nickel monoaluminide, thin film exposing the (110) face, with a thickness of about 12 Å; PBEsol; density of states within about 0.2 eV of the Fermi level 0.476 states/eV per atom
hafnon (hafnium orthosilicate), (110)-oriented surface, 9.3 Å thick film; PBE; ionization potential 7.88 eV